First-principles data

At the DFT-r2SCAN level, an O atom (bonded to 4 In; 3.05 Å from the defect) at an O vacancy (charge +2; the missing O was bonded to 3 In; nearest metals In at 2.3 Å, In at 2.5 Å, In at 3.0 Å, In at 3.2 Å and In at 3.5 Å) in In-Ga-Zn oxide (amorphous, 10:1:1 metal atomic ratio) (remark: not checked against measurements; a learned potential made the glass; without the cell's charged background, about 0.2 eV higher per unit of positive charge; with the core hole its sign may differ) shows an initial-state oxygen 1s core-electron binding energy minus its mean value in the film without defects of 0.14 eV and a defect-induced initial-state shift in the O 1s binding energy of the same atom of 0.09 eV.

At the DFT-HSE06 level, a pair made of nitrogen on the carbon site and a silicon vacancy in 4H-SiC (4H polytype, charge -1, spin 1, on the hexagonal site of C and the quasi-cubic site of Si, about Cs symmetry, nucleus: Si with 4 C at 1.82 to 1.90 Å, 1.82 Å from the atom with the most spin, mean of 2 alike, the higher in isotropic coupling's size of 2 such) (remark: the isotropic part lacks core polarization) shows an eigenvalue of A(²⁹Si) closest to zero of 14.0 MHz, a median-magnitude eigenvalue of A(²⁹Si) of 14.7 MHz and a ²⁹Si A-tensor eigenvalue of greatest magnitude of 15.2 MHz.

According to DFT-r2SCAN, interstitial nitrogen in HfZrO₄ (Pc, monoclinic) (polar o-phase, (001) planes stacked Hf/Zr/Hf/Zr, q = +3) has a Bader charge on a single O atom at 3.9 Å from the defect centre of -1.33 e.

According to r²SCAN+rVV10, BH₃ on hydroxylated α-cristobalite SiO₂(101) with 4.9 Q3 silanols per nm² (associative (non-dissociative) adsorption at 0.61 nm⁻²) (remark: this method missed its lab check; counts from the monomer, though the vapour can be largely dimers) has an E_ads (negative for stable adsorption) of -0.93 eV.

According to DFT-HSE06, a pair made of silicon on the indium site and a gallium vacancy in CuAu-type InGaAs₂ (alloy with ordered site occupancies, energetically preferred defect structure taken separately for each charge) (remark: it may have changed its form; not checked against measurements) has a hydrostatic strain-induced shift in formation energy for charge state q = 0 at ΔV/V = -1.5% of -162 meV and a strain-induced shift in formation energy under -2% in-plane biaxial strain on (001), charge state q = 0 of -197 meV.

According to PBE0-D3(BJ)//ωB97X-D3(BJ), the vapor-phase elimination of atomic F from ReO₃F to give ReO₃ (remark: not checked against measurements) has a bond cleavage energy at 0 K of 5.38 eV.

According to HSE06 on r²SCAN+rVV10 geometries, a free-standing (0001) film of 4 cation layers cut from layered hexagonal (P63/mmc) ZnO (indices based on a 3.4 × 3.4 × 4.4 Å unit cell, bare surfaces) (remark: not checked against measurements; the k-mesh can miss a band edge) has an EA (bulk band edge, mean of both faces) of 3.69 eV.

At the LAK on r²SCAN geometries level, a Ga atom (neighbours O at 1.85, 1.85, 1.86 and 1.93 Å; nearest metal Ga at 3.05 Å; 4.61 Å from the defect) at an O vacancy (charge +1; the missing O was bonded to 1 In and 2 Ga; nearest metals Ga at 1.8 Å, Ga at 2.0 Å, In at 2.1 Å, Ga at 3.6 Å and Ga at 3.6 Å) in amorphous In-Ga oxide (In:Ga = 1:5) (remark: not checked against measurements; a learned potential made the glass; the isotropic part lacks core polarization; this form is never the stable one in HSE06) shows an isotropic average Tr(A)/3 of the ⁶⁹Ga hyperfine tensor of 53.6 MHz, a smallest-magnitude principal component of the ⁶⁹Ga HFC tensor of 50.7 MHz, a ⁶⁹Ga HFC tensor principal value of intermediate magnitude of 51.1 MHz and a ⁶⁹Ga hyperfine tensor eigenvalue of greatest magnitude of 59.1 MHz.

According to optB86b-vdW, a bilayer of MoSSe (S-Mo-Se from the bottom) on WSe2 in AbA AcA stacking (stacking listed bottom to top, anions in uppercase, layers strained to a common in-plane lattice constant) (remark: not checked against measurements; sensitive to the choice of valence shells) has a relative stacking energy (AbA BaB set to zero) of 72.52 meV per unit cell and an interlayer separation measured between the facing planes of atoms of 3.672 angstrom.

At the DFT-r2SCAN level, a Ga atom (bonded to 4 O; 3.28 Å from the defect) at an O vacancy holding one H (charge +1; as H on metal; the missing O was bonded to 2 In and 1 Ga; nearest metals Ga at 1.8 Å, In at 2.3 Å, In at 2.7 Å, Zn at 3.2 Å and In at 3.5 Å) in amorphous InGaZnO₄ with a low mass density of 4.75 g cm⁻³ (remark: such values missed their lab check; a learned potential made the glass; the sign means little, as η is near 1) shows a ⁷¹Ga NMR quadrupolar coupling parameter C_Q of -20.4 MHz and a ηQ of 0.95.

At the r²SCAN+rVV10 level, a single platinum adatom on two pseudomorphic layers of Ru on Pt(111) (remark: the added element's arrangement is assumed) shows a d_min(adatom–Ru) at the saddle point of the lowest-energy hopping path of 2.54 angstrom, a height above the topmost atom of the clean surface at the saddle point of the lowest-barrier hop of 2.06 angstrom, a QTAIM (Bader) charge at the saddle point of the lowest-barrier hop of -0.45 e and an adatom local spin magnetic moment, magnitude, by Hirshfeld analysis at the saddle of the minimum-barrier hop of 0.00 μ_B.

At the HSE06-D3(BJ) on r²SCAN+rVV10 geometries level, a 5-layer stack of MoS2 in AbA CaC AbA BcB CaC stacking (registry given bottom first, anions in caps) (remark: not checked against measurements) shows a potential step (top vacuum minus bottom vacuum) of -103.3 mV and an out-of-plane 2D polarization (positive upward) of -0.915 pC/m.

According to r²SCAN-D4//ωB97X-D3(BJ), the gas-phase ion-pair formation e⁻ + SiMe3Br → SiMe3⁺ + Br⁻ + e⁻ (remark: not checked against measurements) has a thermodynamic threshold (T = 0 K) of 7.22 eV.

At the binary-encounter-Bethe (BEB) theory on Hartree-Fock orbitals with an ωB97M-V threshold level, gaseous GeCl3(NEtMe) (name: trichloro(ethylmethylamino)germane) (remark: not checked against measurements) shows a maximum total electron ionization cross section σ_max of 21.4 Å² and a peak position of the electron-impact ionization cross section of 74 eV.

According to harmonic transition-state theory on optB88-vdW//rev-vdW-DF2, C2(ads) → 2 C(ads) on CoAl(110) (Al/Co termination) (remark: the same calculation in rev-vdW-DF2 missed its lab check on barriers; the saddle has no imaginary mode on a rigid slab; the surface itself rearranges) has a log10 of the reverse reaction rate per site in s⁻¹ at unit coverages and 300 °C of 1.7.

According to ωB97M-V//ωB97X-D3(BJ), the gas-phase dissociative electron attachment e⁻ + SnPhCl3 → SnPhCl2 + Cl⁻ (remark: not checked against measurements) has a thermodynamic threshold (T = 0 K) of 0.18 eV.

At the scalar-relativistic r²SCAN level, the isolated neutral Se–Kr diatomic system (lowest electronic state identified) shows a highest occupied one-electron energy level at an internuclear separation of 0.3 Å of -3.87 eV, a highest occupied one-electron energy level at an internuclear separation of 0.35 Å of -4.06 eV, a highest occupied one-electron energy level at an internuclear separation of 0.4 Å of -2.65 eV, a highest occupied one-electron energy level at an internuclear separation of 0.45 Å of -3.60 eV, a highest occupied one-electron energy level at an internuclear separation of 0.5 Å of -4.07 eV and a highest occupied one-electron energy level at an internuclear separation of 0.6 Å of -3.61 eV.

At the rev-vdW-DF2//r²SCAN+rVV10 level, the etch step CCl4(g) → CCl3 (on 3 W) + Cl (on 3 W) (CCl4 breaking its C-Cl bond) on bare WC(0001), ending in W (A = 0.88 nm² per surface cell) (remark: not checked against measurements) shows an E_ads before reaction (negative = bound) of -1.70 eV and a reaction energy relative to the separated reactants of -3.65 eV.

According to scalar-relativistic LDA, the isolated neutral N–Na diatomic system (energies in the center-of-mass system, classical scattering by the repulsive branch of the lowest state identified) (remark: not checked against measurements) has a σm at 100 eV of 1.57 Å², a σm at 300 eV of 0.820 Å², a σm at 1000 eV of 0.347 Å² and a σm at 3000 eV of 0.123 Å².

At the DFT-PBEsol level, wurtzite ZnO alloyed with Mg at 50% of the cation sites ((0001) layer under equibiaxial strain of -1%, one Zn₂₄Mg₂₄O₄₈ special quasi-random cell, domain-wall-free polarity inversion through the h-BN-like layered structure) (remark: the same calculation in r2SCAN+rVV10 missed its lab check; real films switch at far lower fields) shows an Ec,int from the path's maximum slope, forward direction of 25.8 MV/cm and an Ec,int from the path's maximum slope, backward direction of 26.0 MV/cm.

According to r²SCAN+rVV10 with HSE06 band edges, interstitial tantalum in romarchite (SnO) (remark: a lower state may be missing; a charge may not be stable; this method missed its lab check) has a maximum stable charge state of 2 e.

According to HSE06 (partly with r²SCAN force constants) + T-matrix and Boltzmann transport, Sn on Ga's site in zinc-blende GaAs (F-43m) (charge +1, no free-carrier scattering, 1e20 defects/cm³, 300 K, relaxation-time approximation) (remark: the same calculation in r2SCAN missed its lab check on dopants that give free carriers; the defect's scattering is probably a little low) has a cut-off frequency below which phonon modes account for 50% of the lattice heat conduction of 1.7 THz and a phonon mean free path at 50% cumulative thermal conductivity of 200 nm.

According to r²SCAN+rVV10, a substrate-free Hf₀.₅Zr₀.₅O₂ film with a thickness of 6 cation layers, cut parallel to the (001) plane of the polar Pca21 crystal (polar axis c, Hf and Zr in alternate planes, 1×2 cell, with 2 × (OH⁻ added on the positive face and H⁺ added on the negative face), doped with 1 Si for Hf per 53 Å² cell, dopants in the middle layers) (remark: not checked against measurements; the doped film is only metastable) has a site-averaged silicon effective coordination number of 4.0, an average Si bond length of 1.668 angstrom, an avg. Si partial charge (Bader) of 3.20 e and a mean change in the vectors of bonds distant from the dopant sites of 0.09 angstrom.

At the ωB97M-V/SMD//B3LYP-D4 level, Y–O bond scission in Y(OH)₂(H₂O)-OY(OH)₂(H₂O), a molecular model of Y₂O₃, via acidic hydrolysis with H₃O⁺ in water (with 3 extra water molecules treated explicitly, 1 mol L⁻¹ etchant, via hydrolysis) (remark: this method missed its lab check; includes the metal's uptake of water; the metal may hold too few waters; forms with a further bridge, which can be much lower, were left out) shows a reactant-complex free energy at 25 °C, referenced to the free reactants of -124.5 kJ mol⁻¹, a ΔGTS relative to the free reactants for Y–O bond scission at 25 °C of -69.7 kJ mol⁻¹ and a G_rel of the product complex (25 °C, reference: infinitely separated reactants) of -81.5 kJ mol⁻¹.